Simulation summary

At the PET-OMAD-S (machine-learned potential) level, orthorhombic Sc2YN3 (Immm) (P = 2 GPa) (remark: without LO-TO splitting) shows a maximum zone-center phonon frequency (no LO-TO splitting) of 559 cm⁻¹.
At the LDA level, tetragonal ordered Ba0.5Sr0.5ZrO3 (P4/mmm) shows a computed electronic band gap of 3.03 eV.
According to PBE+U, monoclinic Cr3AgO2F6 (P21/c) has a unit-cell parameter a of 5.735 Å, a b of 4.960 Å, a c of 10.49 Å and a cell angle beta (conventional cell) of 98.40 deg.
According to PBEsol, tetragonal TaAs2 (tantalum diarsenide) (I4/mmm) has a ρ0λ averaged over transport directions of 7.531 10⁻¹⁶ Ω m², an in-plane ρ0 × λ (⊥ c) of 7.487 10⁻¹⁶ Ω m², a ρλ product along [001] of 7.622 10⁻¹⁶ Ω m², a Voigt-Reuss-Hill Poisson ratio ν_VRH of 0.259, a speed of sound (longitudinal, polycrystalline) of 5.024 km s⁻¹ and an aggregate shear-wave velocity VS of 2.867 km s⁻¹.